Computed values

Formula & Symmetry & System & Functional & Remark & Result \\
\hline
MoCd$_{4}$ & Im$\bar{3}$m, cubic & - & DFT (PBEsol) & - & magnetic moment 0.44 μB per atom \\
Ba$_{2}$PtSe & P4/mmm, tetragonal & - & WC+SOC & doubtful & electron effective mass 0.28 m0 \\
RbNaZn$_{2}$As$_{2}$ & P$\bar{3}$m1, trigonal & - & GW (G0W0 from HSE06) & - & calculated direct band gap 1.313 eV \\
Pr$_{2}$Sn$_{2}$O$_{5}$S$_{2}$ & I4/mmm, tetragonal & fixed Pr$_{2}$Ti$_{2}$O$_{5}$S$_{2}$ cell & MS0 & - & DOS within ~0.4 eV of E$_{F}$ 0.497 states/eV per atom; spin polarization ratio near the Fermi energy 99.82 %; maximum atom-resolved spin moment 1.893 μB \\
NaInZrSe$_{3}$ & P2$_{1}$/m, monoclinic & - & DFT (PBEsol) & - & cell volume per atom 24.5 Å³/atom \\
CaCdZn2S4 & Amm2 & - & r2SCAN meta-GGA & - & maximum distance from Zn to its first-shell neighbors 2.408 Å \\
YHf$_{2}$Rh$_{3}$ & P4/mmm, tetragonal & - & DFT (PBEsol) & - & DOS within ~0.2 eV of E$_{F}$ 0.825 states/eV per atom; G$_{H}$ 40.91 GPa; aggregate Young's modulus Y (VRH) 112.5 GPa; C11 189.8 GPa; C12 133.6 GPa; C13 123.7 GPa \\
Ti4S3Se3Te2 & P3m1 & - & rVV10 & without LO-TO splitting & highest-frequency Γ mode without LO–TO splitting 338 1/cm \\
Ba$_{2}$Sn$_{3}$O$_{8}$ & C2/m, monoclinic & (001) plane strained biaxially by +1.5% & HSE06 hybrid DFT & - & lowest q = 0 optical phonon frequency ν$_{opt}$ (minus sign if imaginary) 96.71 1/cm \\
SrZnSi & P6$_{3}$/mmc, hexagonal & - & r2SCAN meta-GGA & - & lowest q = 0 optical phonon frequency ν$_{opt}$ (minus sign if imaginary) 88.91 1/cm \\
MgSc$_{2}$SiN$_{4}$ & I$\bar{4}$2m, tetragonal & - & r²SCAN+D3(BJ)-ATM & - & lowest q = 0 optical phonon frequency ν$_{opt}$ (minus sign if imaginary) 256.3 1/cm; mean electronic dielectric constant ε$_{∞}$ 5.359; long-wavelength refractive index n$_{∞}$ averaged over polarisation directions 2.315; double refraction (n$_{e}$ − n$_{o}$) 0.033 \\
Sn2TiSe4Te2 & C2/m & at 3 GPa & rVV10 & - & unit-cell edge length a 13.17 Å; b-axis length 3.770 Å; lattice constant c 9.665 Å; ρ 6.032 g/cm3; average distance from each atom to its closest neighbor 2.683 Å; minimum first-shell distance around Te 2.862 Å \\